| Crystal | Symmetry | Case | Theory | Remark | Result |
|---|---|---|---|---|---|
| InSb3STe5 | Cm | - | r2SCAN+D3(BJ) | - | energy of formation -0.23 eV/atom |
| tetragonal CuAuZnGeSe4 | I-4 | lattice fixed to that of CuAuZnGeS4 | HSE06 | - | calculated smallest direct gap 1.182 eV |
| tetragonal ScHfZn4 | P4/mmm | - | AM05 | - | calculated band gap 0.00 eV |
| monoclinic Ca2Sn3O8 | C2/m | under uniaxial strain of +2% in the [010] direction | PET-OMAD-S (machine-learned potential) | - | energy relative to the unstrained cell 2.730 meV/atom; uniaxial stress, positive in tension 3.061 GPa |
| monoclinic CuAg2C3N3S3 | Cm | +2.4% equibiaxial strain in (001) | r2SCAN+D3(BJ)-ATM | - | calculated band gap 2.27 eV |
| TaNbCuNi | P4mm | - | PBEsol | - | volume 14.4 Å³/atom |
| monoclinic AgCuAl2 | Cm | - | EAM (force field) | doubtful: it relaxed to a cell whose proportions differ from the given one's by over 8% | shear modulus (Hill average) 38.59 GPa; Young's modulus (Hill average) 104.6 GPa; Poisson's ratio (Hill average) 0.355; longitudinal speed of sound in a polycrystal 5.369 km/s; transverse speed of sound in a polycrystal 2.544 km/s; elastic Debye temperature 340.4 K |
| monoclinic CsAu2Cl2I | P2_1/m | - | AM05 | - | mean electron mass 0.51 m_e |
| tetragonal CaCo2SiGe | I4mm | - | HISS | - | calculated band gap 0.00 eV |
| tetragonal AgIn3Ga2S4Se4 | P-4 | - | r2SCAN | - | energy of formation -0.68 eV/atom |
| rhombohedral PdPtF6 | R-3 | - | rev-vdW-DF2 | - | density of states within about 0.2 eV of the Fermi level 1.227 states/eV per atom |
| orthorhombic RuPt5 | Cmmm | - | PBEsol | without LO-TO splitting | top optical phonon 201 cm-1 |
| monoclinic CdPt2Si2 | C2/m | - | r2SCAN | - | energy of formation -0.53 eV/atom |
| monoclinic PbZn3TeSSe2 | Cm | - | PBEsol | - | calculated band gap 1.06 eV |
| monoclinic ordered WS0.5Te1.5 | Cm | - | LDA | - | calculated band gap 0.35 eV |
| YCuS2 | P2/m | - | r2SCAN+D3(BJ) | doubtful: it includes the strain energy of another functional's geometry | energy of formation -1.67 eV/atom |
| cubic RuLiZn2 | Fm-3m | - | r2SCAN | - | density 7.519 g/cm³; mean distance to the nearest neighbour 2.578 Å; lattice constant a 5.953 Å; mean distance from the Li site to its 8 nearest neighbours 2.578 Å |
| Be2Zn5S5Te2 | R3m | - | PET-OMat-S (machine-learned potential) | - | elastic constant C44 22.87 GPa; Poisson's ratio (Hill average) 0.309; longitudinal speed of sound in a polycrystal 4.753 km/s; transverse speed of sound in a polycrystal 2.501 km/s; elastic Debye temperature 301.7 K |
| Ti2InC MAX phase | - | +3.6% equibiaxial strain in (10-10) | LDA | - | density of states within about 0.2 eV of the Fermi level 0.347 states/eV per atom |
| orthorhombic TaV5 | Cmmm | lattice fixed to that of TaW5 | PBEsol | - | density of states within about 0.2 eV of the Fermi level 1.975 states/eV per atom; Drude plasma energy (mean over directions) 5.697 eV; resistivity times mean free path, ρλ (mean over directions) 5.109 10⁻¹⁶ Ω m² |
| Sc3CuO6 | P-1 | +3% biaxial strain in the (010) plane | r2SCAN | - | energy relative to the unstrained cell 20.29 meV/atom; mean in-plane stress, positive in tension 9.527 GPa |
| monoclinic ZrAuGa | C2/m | - | r2SCAN | - | electron-phonon coupling constant λ 0.660; electrons' mean free path at 300 K 2.989 nm |
| cubic Hf3NbCN3 | Pm-3m | - | PBEsol | - | bulk modulus 292 GPa |
| rhombohedral TlSbF6 | R-3m | +3% [1-100]/[11-20] shear strain | r2SCAN | - | energy relative to the unstrained cell 0.456 meV/atom; shear stress 0.315 GPa |